* tetragonal SrTiO3 (I4/mcm, tetragonal), substitutional vanadium on the Ti site, charge -1, spin 1, about C1 symmetry, nucleus: Ti with 6 O at 1.84 to 2.04 Å, 3.85 Å from the atom with the most spin: HSE (remark: hardly checked against measurements for such a metal; some of the distortion may be the host's own) principal ⁴⁷Ti hyperfine value (smallest in size) 0.99 MHz, principal ⁴⁷Ti hyperfine value (middle in size) 1.31 MHz, principal ⁴⁷Ti hyperfine value (largest in size) 1.36 MHz, core-polarization part of the isotropic ⁴⁷Ti hyperfine coupling 0.74 MHz
* 3C-SiC, substitutional S on the Si site neighboring a Si vacancy defect, minimum-energy geometry along the jump path: r²SCAN (remark: not checked against measurements) lowest principal value of the elastic dipole (positive if it expands the crystal) (charge +1, Fermi level at the valence band top) -33.0 eV, middle principal value of the elastic dipole (positive if it expands the crystal) (charge +1, Fermi level at the valence band top) -6.0 eV, highest principal value of the elastic dipole (positive if it expands the crystal) (charge +1, Fermi level at the valence band top) 1.9 eV
* the gas-phase reaction Ru(C2H5)Cp(CO)2 + C6H5OH → Ru(OC6H5)Cp(CO)2 + C2H6, second reactant: a molecular model of a phenolic hydroxyl; surface modeled: an oxidised carbon mask, or a resist: transition-state theory with Eckart tunneling on r2SCAN-D4//ωB97X-D3(BJ) (remark: not checked against measurements) log10 of the rate constant in cm³ molecule⁻¹ s⁻¹ (100 °C, high-pressure limit) -34.0, log10 of the rate constant in cm³ molecule⁻¹ s⁻¹ (200 °C, high-pressure limit) -30.3, log10 of the rate constant in cm³ molecule⁻¹ s⁻¹ (300 °C, high-pressure limit) -27.8, log10 of the rate constant in cm³ molecule⁻¹ s⁻¹ (400 °C, high-pressure limit) -26.0
* a bilayer of GaSe-type GaInS2 (S-In-Ga-S from the bottom) on GaSe in AbbA CaaC stacking, sites lettered from the bottom, anions in capitals, strained to a common lattice: rev-vdW-DF2 (remark: not checked against measurements) electrostatic potential step (vacuum above minus below) 236.4 mV, interlayer shear mode of rigid layers 14.3 cm-1, interlayer breathing mode of rigid layers 26.7 cm-1
* N1 Ta1 (P-6m2, hexagonal), beryllium impurity atoms dissolved, chemical-potential range limited by precipitation of the pure elements or by vacancies forming spontaneously, without other compounds as competing phases: r²SCAN (remark: this method missed its lab check; this route is in doubt) equilibrium activation energy of diffusion by Ta vacancies, from its most stable site (Ta-rich) 5.69 eV, equilibrium activation energy of diffusion by Ta vacancies, from its most stable site (N-rich) 2.60 eV
* Ir(111), with a quarter layer of O in fcc hollows (2×2), band of the bend of CH bonded to two C and Pt (mixed with the C-C stretch of CH bonded to two C and Pt; the 4th highest in wavenumber of 6 such; one mode per cell) at the reacting site after the step Pt(MeCp)Me3 → C9H15Pt* + H* (Pt(MeCp)Me3 dissociates at a C-H bond of the ring's methyl), 1.0 nm² cell: rev-vdW-DF2 (remark: such values missed their lab check in r2SCAN+rVV10; the product may have lower forms) harmonic wavenumber 1011 cm-1
* V (Im-3m), B trapped at a vacancy: PBEsol on rescaled r2SCAN geometries (remark: not checked against measurements; run without spin, though r2SCAN would give the crystal moments) log10 of the vacancies per host atom needed to trap half of the B (100 °C) -34.7, log10 of the vacancies per host atom needed to trap half of the B (400 °C) -19.4, log10 of the vacancies per host atom needed to trap half of the B (800 °C) -12.4
* 5-cation-layer CeO2(111) slab (fluorite, Fm-3m) in vacuum, double-sided HF adsorption, 3 per side per 51 Å² cell: LDA on r2SCAN+rVV10 geometries (remark: not checked against measurements) surface energy (mean of both faces, relative to the crystal and free HF at 0 K) -0.39 J/m², energy relative to the bulk cubic (fluorite, Fm-3m) phase and free HF at 0 K -122.8 meV per cation, energy change from the bare film (per HF taken up, negative if favorable) -1.491 eV